Calculated properties

Compound, Functional, Computed lowest direct band-gap energy E_dir [eV], observed
xenotime yttrium phosphate, PBE0, 8.790, band gap 8.1 eV